Calculated properties

bare (100) face of TiN, C atom (in C2H6N; bonded to 3 H and N; one of 2 alike) of the adsorbed product of the step W(NtBu)2(NMe2)2 → W(NtBu)2(NMe2)* + NMe2*, coverage 0.86 per nm²; r²SCAN ΔSCF on r²SCAN+rVV10 geometries (remark: not checked against measurements; the product may have lower forms; the hole is probably overscreened in this small cell); core-level C 1s binding-energy shift (relative to C bonded to 3 H and N in gaseous W(NtBu)2(NMe2)2, after adding the adsorbate-free surface's work function): -2.27 eV; final-state (screening) part of the C 1s shift (relative to C bonded to 3 H and N in gaseous W(NtBu)2(NMe2)2, after adding the adsorbate-free surface's work function): -1.89 eV
gas-phase dissociative electron attachment e⁻ + SbCl3(SMe2) → SbCl2(SMe2)⁻ (as loosely held pieces) + Cl; ωB97M-V//ωB97X-D3(BJ) (remark: not checked against measurements; a ground state's spin is unsure); thermochemical onset at 0 K: 1.50 eV
amorphous InGaZnO₄ slab bearing 6.9 OH per square nanometer of surface, band of the O-H stretch of weakly hydrogen-bonded OH bonded to two Zn (one mode per cell) at the reacting site before the step O-SiH3* + H2O → O-SiH2(OH)* + H2 (earlier: SiH3(NiPr2) binds at O-H and loses NiPr2 as HNiPr2), 1.2 nm² cell; DFT-PBEsol (remark: one small patch, and a learned potential made the glass); average length of the bonds undergoing the stretching vibration: 0.985 Å
3C-silicon carbide, Cu incorporated on the Si sublattice (CuSi), 3C polytype, charge -2, spin 1/2, about C1 symmetry, nucleus: C with 3 Si at 1.80 to 1.83 Å and 1 Cu at 2.03 Å, 2.03 Å from the atom with the most spin; DFT-HSE06; A(¹³C) principal value (smallest in magnitude): 8.97 MHz; intermediate-magnitude principal value of the ¹³C hyperfine tensor: 9.87 MHz; principal ¹³C hyperfine coupling constant of largest magnitude: 32.8 MHz; core spin-polarisation contribution to the ¹³C Fermi contact term: -8.09 MHz
gaseous Fe(CO)2(thf), name: dicarbonyl(tetrahydrofuran)iron; ωB97M-V//ωB97X-D3(BJ) (remark: not checked against measurements; spin-contaminated); adiabatic ionization potential: 5.44 eV
diffusion of the interstitial C along the coincidence interface of tetragonal MoSi2(110) with N-terminated TiN(111), matched at 4:9 surface cells, rotated by 0.1°, TiN strained by 0.9% and 0.6%; RPBE (remark: the same calculation in r2SCAN missed its lab check; an idealized interface; some host atoms leave their sites in the lowest form); [1̄11] migration barrier: 1.88 eV; in-plane diffusion barrier ⊥ [1̄11]: 1.88 eV; lowest activation energy for migration along the boundary minus that in the bulk: 1.52 eV; migration barrier in the easiest direction minus the bulk's, plus the segregation energy: -1.68 eV
gaseous Co2(CO)8, name: dicobalt octacarbonyl; G0W0@ωB97X-D3(BJ)//ωB97X-D3(BJ) (remark: not checked against measurements); binding energy of occupied level 1, counted from the highest, with levels of like energy grouped: 7.8 eV; binding energy of occupied level 2, counted from the highest, with levels of like energy grouped: 8.2 eV; binding energy of occupied level 3, counted from the highest, with levels of like energy grouped: 8.6 eV; binding energy of occupied level 4, counted from the highest, with levels of like energy grouped: 9.5 eV; binding energy of occupied level 5, counted from the highest, with levels of like energy grouped: 9.8 eV; binding energy of occupied level 6, counted from the highest, with levels of like energy grouped: 10.0 eV
amorphous In-Ga-Zn-O (In:Ga:Zn = 1:3:6), Zn atom (bonded to 3 O and 1 H; to 4 O without the defect; 1.97 Å from the defect) at an O vacancy holding one H (charge -1; as H on metal; the missing O was bonded to 1 Ga and 3 Zn; nearest metals Ga at 1.8 Å, Zn at 2.0 Å, Zn at 2.0 Å, Zn at 2.6 Å and In at 3.3 Å); DFT-r2SCAN (remark: such values missed their lab check; a learned potential made the glass; it may ionize in a larger cell; metals trap two of the electrons, and in HSE06 such forms are almost never as stable as charge +1); C_Q(⁶⁷Zn): 47.1 MHz; asymmetry parameter η of the electric field gradient tensor: 0.84
m-hafnium oxide, S–Ti defect pair (SO–TiHf), charge -1, spin 1/2, on the O site with 3 Hf at a mean 2.08 Å, about C1 symmetry, nucleus: Ti with 5 O at 1.91 to 2.20 Å and 1 S at 2.31 Å, part of the defect and with the most spin; DD-PBE0 on HSE06 geometries (remark: transition-metal guests' couplings missed their lab check; much of the isotropic part may be the PAW potential's error; the orbital term is left out, and may be large); isotropic part of the ⁴⁷Ti hyperfine tensor: 33.7 MHz
an O vacancy in a stack of monoclinic HfO2(010) between TiN(001) electrodes with 7.5 more O per nm², 9.6 Å from the electrode's outer plane at interface 1, in the monoclinic HfO2, at a site bonded to 4 Hf, 9.4×10¹³ per cm²; LAK (remark: one site in one model; not checked against measurements); E_f at the electrode's EF (O₂ molecule reference): 6.58 eV; E(O in the electrode on an inner N site, that N displaced towards or into the interface) − E(O at this site): 6.00 eV; energy change on transferring O from this site to a pre-existing N vacancy in the gate metal (negative if favorable): 1.39 eV; O transfer energy from this site to the nearer interface (negative = favourable): 4.32 eV
Mo3Si (space group Pm-3n), B trapped at a vacancy of Si, B next to 12 Mo, including the vacancy's formation, B taken from α-rhombohedral B, removed Si referred to the pure element; PBEsol on rescaled r²SCAN geometries (remark: not checked against measurements); E_sol (no ZPE): 1.97 eV
α-cristobalite SiO2(101) with 4.9 single silanols per nm², reaction OH* + tBuOH → OtBu* + H2O (surface group's replacement), 1.63 nm² cell; HSE06-D3(BJ)//r²SCAN+rVV10 (remark: not checked against measurements); E(TS) − E(adsorbed reactants): 1.60 eV; relative energy of the TS (separated reactants = 0): 0.66 eV; reverse barrier from the adsorbed products: 1.43 eV